* InGaZnO4 (amorphous, low density, 5.53 g/cm³), In atom (neighbours O at 2.06, 2.08, 2.08 and 2.09 Å; nearest metal In at 3.16 Å; 2.26 Å from the defect) at an O vacancy (charge +2; the missing O was bonded to 1 In, 1 Ga and 1 Zn; nearest metals Ga at 2.0 Å, Zn at 2.1 Å, In at 2.3 Å, Ga at 2.6 Å and Ga at 3.3 Å): HSE06 ΔSCF on r2SCAN geometries (remark: not checked against measurements; a learned potential made the glass; includes a lasting rearrangement of the glass; without the cell's charged background, about 0.2 eV higher per unit of positive charge) In 3d XPS binding energy shift vs. the mean over In atoms in the defect-free film 0.84 eV